compound	space group	case	method	remark	theoretical band gap Eg [eV]	measured
BaIrP	Cmce	(001) slab, 7.7 Å thick film	HSE06	-	0.34	-
Cd3Hg2S5	Imm2	(010) surface, 10.3 Å film	HSE06	-	2.17	-
Li2PbO3	-	(010) film, about 14 Å thick, with Sn for the outermost Pb	vdW-DF-cx	-	0.96	-
Ta6W5Co	Immm	-	r2SCAN+rVV10	-	0.00	-
GdPdAl	P-62m	(10-10) surface, 12.4 Å film	HSE06	-	0.00	-
MgYSc4	P4/mmm	-	r²SCAN	-	0.00	-
CdSe	P42/mnm	-	HSE06	-	1.65	CdSe (phase not stated): band gap 1.74 eV (bulk material)
Y3CBi	P63/mmc	(10-10) slab, 5.8 Å thick film	HSEsol	-	0.00	-
barium fluorosilicate (BaSiF6)	R-3m	-	HSEsol+SOC	-	9.90	-
Sc3AgAl3Ge2	P-62m	(10-10) slab, 11.7 Å thick film	r2SCAN+D3(BJ)	-	0.00	-
TeAsCl	P63mc	2D form, number of layers: 1	HSE06+D3(BJ)	-	2.35	-
LiNi2Si	-	(110) thin film, approximately 10 Å thick	GGA-PBEsol	-	0.00	-
RaCoO6At	P312	(11-20) slab, 10.4 Å thick film	GGA-PBEsol	doubtful: the gap is so narrow that the bands may be crossed or inverted	0.04	-
Y2SiSe	R-3m	(10-10) slab, 7.0 Å thick film	r²SCAN	-	0.00	-
MgAuP	P3m1	(11-20) slab, 10.3 Å thick film	vdW-DF3-opt1	-	0.20	-
Na3Ca3Sb2Bi	P-62m	-	GGA-PBEsol	-	0.62	-
LaRhSb2	P4/nmm	(101) surface, 12.0 Å film	HSEsol	-	0.00	-
Rb2ZrSb2	Ibam	-	r2SCAN50	-	2.74	-
MnRu3	Pmmn	(001) surface, 9.2 Å film	GGA-PBEsol	-	0.00	-
ZrTa8Nb2	-	(001) thin film, ca. 7 Å thick, in the ordered crystal's own setting, outermost Ta sites occupied by V	r²SCAN	-	0.00	-
KVCl6	Imm2	-	r²SCAN	-	0.92	-
Ti2CSb	R-3m	-	GGA-PBEsol	-	0.00	-
ordered In0.8Al0.2N	Cm	(010) slab, 5.1 Å thick film	HSE06	-	1.40	-
Ta2WCo9	-	(0001) film, about 12 Å thick ({111} on the underlying cubic axes), with Rh for the outermost Co	HSE06	-	0.00	-